Computed values

DFT-r2SCAN gives a Ti substitutional on Zr complexed with a C substitutional on O in monoclinic zirconia (O site (4 × Zr, 2.15–2.27 Å), q = -2) a Bader charge of O (one atom 3.0 Å from the defect's centre) of -1.30 e, a Bader charge of O (one atom 3.1 Å from the defect's centre) of -1.30 e, a Bader charge of O (one atom 3.2 Å from the defect's centre, the lower in value of 2 sorts there) of -1.34 e, a Bader charge of O (one atom 3.2 Å from the defect's centre, the higher in value of 2 sorts there) of -1.28 e, a Bader charge of Zr (one atom 3.4 Å from the defect's centre) of 2.65 e and a Bader charge of O (one atom 3.4 Å from the defect's centre) of -1.35 e.
r²SCAN on r²SCAN+rVV10 geometries gives a surface O atom (bonded to H and Si, and to Sr of the adsorbate; 0.1 Å above the adsorbate-free surface's top heavy atom; one of 2 alike) beside reacted Sr(C5Me5)2 (split into C10H15Sr (on O) and C10H16 (with H from the slab, with no bond to the surface)) on (101) face of alpha-cristobalite SiO2 carrying 4.9 hydroxyls per square nanometre as single silanols (at a coverage of 0.61/nm²) (remark: other products may be lower) a Bader charge of O (ground state) of -1.49 e, a Bader charge of O (with the core hole, counting its charge) of -0.86 e and a range of the initial-state O 1s shifts over the like atoms (highest less lowest) of 0.06 eV.
DFT-r2SCAN predicts that La on Hf's site next to Sn on Hf's site in monoclinic HfO2 (space group P21/c) (charge -1, atom: O with 1 Sn at 1.97 Å, 1 Hf at 2.06 Å and 1 La at 2.26 Å, 2.0 Å from the defect) has a Bader charge of O (ground state) of -1.30 e and a change in the Bader charge of O (from the perfect crystal) of -0.01 e.
r²SCAN on r²SCAN+rVV10 geometries predicts that an O atom (bonded to H and C, and to Ti of the surface; donating an H bond to Cl) of intact adsorbed MeOH on chlorinated rutile TiO2(110), with 2.6 terminal Cl and 2.6 bridging Cl per nm² (at a coverage of 0.87/nm²) has a Bader charge of O (ground state) of -1.22 e, a Bader charge of O (with the core hole, counting its charge) of -0.77 e and an adsorbate's gain of Bader electrons with the core hole (which overstates the charge transfer) of 0.24.
r²SCAN on r²SCAN+rVV10 geometries predicts that a surface O atom (bonded to Zn, and to Ga of the adsorbate; accepting an H bond from O; 0.6 Å above the adsorbate-free surface's top heavy atom) beside the adsorbed product of the step O-Ga(NMe2)2* + H2O → O-Ga(NMe2)(OH)* + HNMe2 (earlier: Ga(NMe2)3 monomer binds at O-H and loses NMe2 as HNMe2) on (0001)-oriented wurtzite-phase ZnO, surface-hydroxylated to 5.6 bridging OH groups/nm² (at a coverage of 0.92/nm²) (remark: the slab has an unscreened polarization field; the product may have lower forms) has a Bader charge of O (ground state) of -1.27 e and a Bader charge of O (with the core hole, counting its charge) of -0.77 e.
r²SCAN on r²SCAN+rVV10 geometries predicts that an O atom (bonded to H and C, and to 2 La of the surface) of intact adsorbed HCOOH on clean h-La2O3(0001) surface (at a coverage of 0.83/nm²) (remark: at best metastable, as a reacted form is lower; a bond of the surface opens) has a Bader charge of O (ground state) of -1.19 e.